Simulation summary

At the DFT (r2SCAN) level, Ru (P63/mmc) (in hydrostatic tension) (remark: past the first instability in r2SCAN) shows a d_min(Ru–Ru) at peak stress (neighbor pairs of the unstrained lattice) of 2.97 Å and a longest Ru–Ru bond length at peak stress (bonds as defined in the unstrained crystal) of 3.13 Å.